DFT results

tungsten silicide WSi (P4/nmm, #129), (102) facet by PBE => work function φ 4.54 eV
Ta2B (Cmcm), (111) surface by r2SCAN => work function φ 4.60 eV
silver antimonide Ag11Sb (R-3m, #166), (0001) facet by r2SCAN => work function φ 4.37 eV
KPt (Cmcm), (100) surface by PBE => work function φ 2.97 eV
B2 ScPt (211) (Pm-3m, #221) by r2SCAN+rVV10 => work function φ 3.51 eV
calcium palladium germanide Ca2Pd3Ge (R-3m, #166), (0001) facet by r2SCAN => work function φ 2.73 eV
KHgBi intermetallic (P63/mmc, #194), (0001) facet by r2SCAN+rVV10 => work function φ 2.11 eV
ThNi (Cmcm), (010) surface by r2SCAN+rVV10 => work function φ 2.82 eV
niobium beryllium arsenide Nb4BeAs (P4/mcc, #124), (110) facet by r2SCAN => work function φ 3.73 eV
D022 TaPd3 (112) by r2SCAN+rVV10 => work function φ 5.00 eV
lutetium actinium copper silicide Lu2AcCu3Si3 (P-6m2, #187), (0001) facet by r2SCAN => work function φ 2.22 eV
CsCl-type YIr (211) by PBE => work function φ 3.18 eV
B33 HfPt (010) (Cmcm, #63) by PBE => work function φ 4.01 eV
indium niobium sulfide InNbS2 (P-6m2, #187), (0001) facet by PBE => work function φ 3.55 eV
ScNb4 intermetallic (P4/nmm, #129), (001) facet by PBE => work function φ 2.86 eV
LuSi (Pnma), (001) surface by PBE => work function φ 3.45 eV
barium platinum germanide BaPtGe (P213, #198), (210) facet by PBE => work function φ 3.13 eV
barium calcium aluminum silicide Ba2CaAl2Si2 (Immm, #71), (010) facet by PBE => work function φ 1.73 eV
HfZr2 (P6/mmm), (20-21) surface by r2SCAN => work function φ 3.19 eV
IrBe (Pm-3m), (310) surface by PBE => work function φ 4.74 eV
silver selenide AgSe (Fm-3m, #225), (100) facet by r2SCAN => work function φ 5.42 eV
LuPtSn intermetallic (F-43m, #216), (110) facet by r2SCAN+rVV10 => work function φ 3.95 eV
Zr2AsS2 (0001) (R-3m, #166) by r2SCAN => work function φ 5.30 eV
ZrAsS (100) (P4/nmm, #129) by r2SCAN+rVV10 => work function φ 4.45 eV
ZrSiS (001) (P4/nmm, #129) by r2SCAN+rVV10 => work function φ 4.81 eV
zirconium niobium germanide ZrNbGe (Pnma, #62), (112) facet by r2SCAN => work function φ 3.94 eV
Os (P63/mmc), (10-11) surface by PBE => work function φ 5.24 eV; vs expt.: Os (P63/mmc): work function = 5.93 eV (thermionic)
1T-LiTiS2 (P-3m1), (01-11) surface by PBE => work function φ 3.77 eV
NiCuBe2 intermetallic (Fm-3m, #225), (110) facet, no spin by PBE => work function φ 5.04 eV
alpha-VIr (110) by r2SCAN+rVV10 => work function φ 4.56 eV
RhCuGa2 (Cmme), (221) surface by r2SCAN => work function φ 4.49 eV
La3Mg3Ni2Au intermetallic (Pnma, #62), (121) facet, no spin by r2SCAN => work function φ 3.19 eV